Computed values

Crystal & Space group & Case & Functional & Remark & Result \\
\hline
Si (elemental silicon) & Fd-3m & substitutional Zn on the Si site at the 30° Shockley partial dislocation, Burgers vector 1/6⟨112⟩, line along ⟨110⟩, glide plane (111), core structure: glide set, with its core atoms paired along the line, one defect per 15.4 Å of line & dielectric-dependent r2SCAN hybrid on r2SCAN geometries & the same calculation in r2SCAN missed its lab check & binding energy to the dislocation (positive = attractive) for a mid-gap Fermi level, charge state 0 at the core and -1 in the bulk 0.82 eV \\
GaAs (gallium monoarsenide) & F-43m & Ga vacancy at the As core of the 60° perfect dislocation, Burgers vector 1/2⟨110⟩, line along ⟨110⟩, glide plane (111), core structure: glide set, with a 5/7 ring and a single period, one defect per 16.0 Å of line & HSE06 on r2SCAN geometries & the same calculation in r2SCAN missed its lab check in Si; includes the potential of a charged line, which depends on the cell & binding energy to the dislocation (positive = attractive) for a mid-gap Fermi level, charge state +1 at the core and -2 in the bulk 2.14 eV; defect–dislocation interaction energy at defect charge q = +1, with attraction counted as positive 2.64 eV; defect–dislocation interaction energy at defect charge q = -1, with attraction counted as positive 2.31 eV \\
SiC & P63mc & O on C's site at the C core of the Frank partial of vacancy type, 4H polytype, Burgers vector 1/4[0001], line along ⟨11-20⟩, fault plane (0001), lowest core structure found, one defect per 12.3 Å of line & HSE06 on r2SCAN geometries & the same calculation in r2SCAN missed its lab check in Si & binding energy to the dislocation (positive = attractive) for a mid-gap Fermi level, charge state +1 at the core and +2 in the bulk 2.12 eV; defect–dislocation interaction energy at defect charge q = +2, with attraction counted as positive 1.26 eV; defect–dislocation interaction energy at defect charge q = +1, with attraction counted as positive 2.67 eV; defect–dislocation interaction energy at defect charge q = 0, with attraction counted as positive 3.41 eV \\